{"compound": "layered hexagonal (held flat) AlN with Ca on 16.7% of the cation sites and Ti on 16.7% of the cation sites", "system": "clamped to the wurtzite phase's (0001) plane at +2% biaxial strain, one quasi-random Al32Ca8Ti8N48 cell", "method": "HSE06 on r2SCAN+rVV10 geometries", "remark": "not checked against measurements", "relative energy (wurtzite film = 0) [meV per formula unit]": 216.9}
{"compound": "layered hexagonal AlN co-doped with 16.7 cat% Zn and 16.7 cat% Hf, held flat", "system": "epitaxially strained to the (0001) plane of the wurtzite phase at -1% biaxial strain, single Al32Zn8Hf8N48 SQS", "method": "r2SCAN+rVV10", "remark": "not checked against measurements", "relative energy (wurtzite film = 0) [meV per formula unit]": 383.3}
{"compound": "planar-constrained hexagonal h-AlN doped with Si on 6.25% of cation sites and charge-balanced by 2.08% cation vacancies", "system": "epitaxially strained to the (0001) plane of the wurtzite phase at 0% biaxial strain, single Al44Si3N48 SQS", "method": "PBEsol", "remark": "not checked against measurements", "relative energy (wurtzite film = 0) [meV per formula unit]": 370.3}
{"compound": "layered hexagonal (held flat) GaN with Zn on 8.33% of the cation sites and Zr on 8.33% of the cation sites", "system": "clamped to the wurtzite phase's (0001) plane at -2% biaxial strain, one quasi-random Ga40Zn4Zr4N48 cell", "method": "HSE06 on r2SCAN+rVV10 geometries", "remark": "not checked against measurements", "relative energy (wurtzite film = 0) [meV per formula unit]": 545.7}
{"compound": "layered hexagonal AlN co-doped with 8.33 cat% Zn and 8.33 cat% Hf, held flat", "system": "epitaxially strained to the (0001) plane of the wurtzite phase at -2% biaxial strain, single Al40Zn4Hf4N48 SQS", "method": "r2SCAN+rVV10", "remark": "not checked against measurements", "relative energy (wurtzite film = 0) [meV per formula unit]": 508.0}
{"compound": "layered hexagonal AlN co-doped with 8.33 cat% Zn and 8.33 cat% Zr, held flat", "system": "epitaxially strained to the (0001) plane of the wurtzite phase at +2% biaxial strain, single Al40Zn4Zr4N48 SQS", "method": "r²SCAN", "remark": "not checked against measurements", "relative energy (wurtzite film = 0) [meV per formula unit]": 236.6}
{"compound": "layered hexagonal AlN co-doped with 16.7 cat% Zn and 16.7 cat% Zr, held flat", "system": "epitaxially strained to the (0001) plane of the wurtzite phase at -2% biaxial strain, single Al32Zn8Zr8N48 SQS", "method": "PBEsol", "remark": "not checked against measurements", "relative energy (wurtzite film = 0) [meV per formula unit]": 408.0}
{"compound": "layered hexagonal AlN co-doped with 16.7 cat% Zn and 16.7 cat% Ti, held flat", "system": "epitaxially strained to the (0001) plane of the wurtzite phase at 0% biaxial strain, single Al32Zn8Ti8N48 SQS", "method": "r²SCAN", "remark": "not checked against measurements", "relative energy (wurtzite film = 0) [meV per formula unit]": 334.5}
{"compound": "Cd-doped layered hexagonal ZnO (8.33% of cation sites, layers held flat)", "system": "epitaxially strained to the (0001) plane of the wurtzite phase at +2% biaxial strain, single Zn44Cd4O48 SQS", "method": "r2SCAN+rVV10", "remark": "not checked against measurements", "relative energy (wurtzite film = 0) [meV per formula unit]": 146.6}